First-principles data

At the HSE06 on r²SCAN geometries level, an O atom (bonded to 3 In and 1 Ga at 1.87 to 2.40 Å) in amorphous InGaZnO₄ quenched at 3 K/ps (sample 1, generated by quenching, no defect introduced) (remark: such values missed their lab check; a learned potential made the glass; the sign means little, as η is near 1) shows a quadrupole coupling C_Q of ¹⁷O of 2.23 MHz.

According to HSE06-D3(BJ)//r²SCAN+rVV10, the reaction O-H* + Mo(cht)(CO)3 → O-Mo(CO)3(cht·H)* (Mo(cht)(CO)3 = tricarbonyl(cycloheptatriene)molybdenum) on methyl-terminated amorphous SiO₂ with residual OH (2.8 Si-CH₃ and 1.4 OH per nm²), a model of SiOCH (A = 1.45 nm² per cell) (remark: not checked against measurements; a structure isn't fully relaxed; one patch of a glass that a learned potential made; the slab may have a lower form) has a reaction energy (from the separated reactants to the adsorbed products) of -0.64 eV.

At the DFT-r2SCAN level, HfO₂ (Pca2₁) ((101) film, ε_xx = ε_yy = -1%) (remark: not checked against measurements) shows a lattice constant a of 5.244 Å, a lattice constant b of 4.980 Å and a lattice constant c of 5.056 Å.

According to r²SCAN with HSE06 band edges, Ta on La's site in hexagonal La2O3 (P-3m1) (remark: a charge may not be stable; such peaks were too low in GaN) has an emission peak if radiative (hole capture at charge +1) of 2.85 eV.

At the transition-state theory on ωB97M-V//r²SCAN+rVV10 level, the reaction Si-H* + Hf(NEtMe)4 → Si-Hf(NEtMe)3* + HNEtMe (Hf(NEtMe)4 = tetrakis(ethylmethylamido)hafnium) on dimerized Si(100)-(2×1) surface saturated with one H atom per dimer atom (supercell area 1.18 nm², p_gas = 10 Pa) (remark: r2SCAN+rVV10 missed its lab check on sticking probabilities; crowded by its periodic images) shows a Arrhenius activation energy of the reaction from the adsorbed state (250 °C) of 0.86 eV, a log10 of the rate constant of the reaction from the adsorbed state in s⁻¹ (250 °C) of 4.5, a log10 of the reverse rate constant in s⁻¹ (250 °C) of 11.2 and a log10 of the reaction probability per collision (250 °C) of -6.4.

According to a mean-field microkinetic model on r²SCAN+rVV10//rev-vdW-DF2 (worse than guessing on published processes), the thermal ALD recipe for Mo on Mo(110) that doses Mo(CH2CHCH2)Cp(CO)2, O₂ and H₂ in that order (doses: 10 Pa for 2 s then 100 Pa for 10 s then 100 Pa for 10 s, with 5 s purges) (remark: this model missed its lab check; the precursor already loosens a ligand as it lands; the model has no sink for the precursor's carbon, so any that stays limits growth; saturation is unsure, as dense layers rebuild the surface; self-limited growth) has a net Mo growth per cycle (400 °C) of 1.3 atoms/nm².

At the RPBE ΔSCF on r²SCAN+rVV10 geometries level, a C atom (in C4H9S; bonded to 3 H and C) of reacted BuSH (split into C4H9S (on Ru) and H (on Ru)) on bare Ru(0001) (coverage 0.99 per nm²) (remark: its lab check passed, but had no case like this; other products may be lower) shows a core-level C 1s binding energy (from the Fermi level, calibrated to one measured line) of 284.59 eV.

According to DFT-PBEsol, a-NbSi₂ (melt-quench model) (remark: a learned potential made the glass) has a shortest distance from Nb to the nearest Nb of 2.74 Å, a shortest distance from Nb to the nearest Si of 2.41 Å and a shortest distance from Si to the nearest Si of 2.26 Å.